formula  symmetry  case  experimental value  functional  result
BPO3F2  Cc, #9  gap: G0W0  -  the Bethe-Salpeter equation (on r2SCAN's bands, from G0W0's gap)  theoretical lowest dipole-allowed excitonic transition energy (using the G_0W_0 gap) 10.25 eV
LiH2SeI  Pmma, #51  -  -  r2SCAN, of the electrons alone  birefringence 0.265; RI 1.927
GaSCl  Pnma, #62  -  -  r2SCAN+rVV10  theoretical density 2.96 g/cm^3; E_hull (compound itself excluded from the hull) 41 meV/atom; atomisation energy per atom 3.52 eV atom⁻¹
lead(II) fluoride (PbF2)  Amm2, #38  -  PbF2 (phase not stated): formation enthalpy = -159.5 kcal/mol (298 K)  r²SCAN  ΔE_f -2.54 eV atom⁻¹
AgZn7  Fm-3m  -  -  PBEsol, quasi-harmonic to first order  mean linear thermal expansivity at 300 K calculated with the PBEsol functional 27.2 10⁻⁶/K; mode-averaged Grüneisen parameter at 300 K calculated with the PBEsol functional 2.61
AuSbTe  C2/c, #15  -  -  r2SCAN+D4  theoretical density 8.99 g/cm^3; E_hull (compound itself excluded from the hull) -40 meV/atom
CaPb2Br6  P-62m, #189  -  -  HSE  theoretical minimum direct band gap 3.39 eV
SrGeS2  P21  -  -  r²SCAN  volume per atom 24.2 Å3/atom